Simulation summary

surface reaction CH$_{3}$CH$_{2}$OH(ads) + N(CH$_{3}$)$_{2}$(ads) → HN(CH$_{3}$)$_{2}$(ads) + CH$_{3}$CH$_{2}$O(ads) on Mo(110) / r2SCAN+rVV10//rev-vdW-DF2 (remark: not checked against measurements) / surface reaction energy ΔE, each adsorbate in its own cell: -0.90 eV
SeF⁺ → F⁺ + Se (gas phase) / ωB97M-V//ωB97X-D3(BJ) (remark: not checked against measurements) / 0 K dissociation energy: 11.07 eV
OH⁻-mediated Si–O bond scission in [SiF$_{3}$–OB(OH)$_{3}$]⁻ (borosilicate glass cluster model) in water, 3 added explicit waters, c(etchant) = 1 mol/L, along the associative path / r2SCAN-D4/SMD//B3LYP-D4 (remark: this method missed its lab check; the change with temperature is unreliable; continuum solvation is poor at so high a charge) / base-10 logarithm of the per-bond Eyring rate in s⁻¹ at 80 °C and an etchant concentration of 1 mol L⁻¹: 4.8
the gas-phase dissociative electron attachment e⁻ + SnOBr → SnBr + O⁻ / B2GP-PLYP-D3(BJ)//ωB97X-D3(BJ) (remark: not checked against measurements) / reaction threshold energy from thermochemistry at 0 K: 1.89 eV
scandium trialuminide in Pm-3m, La diffusion via vacancies, Al-site substitutional–vacancy pair, vacancy also on the Al site / RPBE on r2SCAN geometries (remark: the same calculation in r2SCAN missed its lab check) / activation energy of diffusion at a fixed vacancy concentration: 0.68 eV
SiH$_{2}$Cl$_{2}$ adsorbed on the ScSi (010) face terminated by scandium and silicon (c axis shortest, b axis longest) / detailed balance with unit sticking on r2SCAN+rVV10//rev-vdW-DF2 (remark: the same calculation in rev-vdW-DF2 missed its lab check on binding energies; some starts fell apart, so it may be short-lived) / log10 of the desorption rate constant in s⁻¹ at 200 °C: -8.9 / log10 of the desorption rate constant in s⁻¹ at 300 °C: -4.7 / log10 of the desorption rate constant in s⁻¹ at 400 °C: -1.7
OH-terminated α-cristobalite SiO$_{2}$(101) bearing 4.9 single Si–OH groups per square nanometer, C atom (in C6H18N3Si; bonded to 3 H and N; one of 6 alike) of the adsorbed product of the step O-H* + SiH(NMe2)3 → O-Si(NMe2)3* + H2, adsorbed at a surface density of 0.61 × 10¹⁴ per cm² / r2SCAN on r2SCAN+rVV10 geometries (remark: the product may have lower forms) / Bader atomic charge q(C) in the electronic ground state: 0.42 e / Bader charge of C with the core hole (hole charge included): -0.72 e / adsorbate's uptake of Bader electrons in response to core ionisation (overstates the charge transfer): 0.06 / spread of the C 1s initial-state shifts across like atoms (highest minus lowest): 0.31 eV
gas-phase reaction La(NHMe)3 → LaH(NHMe)2 + HN=CH2 / transition-state theory on r2SCAN-D4//PBE0-D3(BJ) (remark: not checked against measurements; the saddle lies below the separated products) / log10 of the HPL rate constant k∞ in s⁻¹ at 200 °C: -4.7 / log10 of the HPL rate constant k∞ in s⁻¹ at 300 °C: -0.6 / log10 of the HPL rate constant k∞ in s⁻¹ at 400 °C: 2.2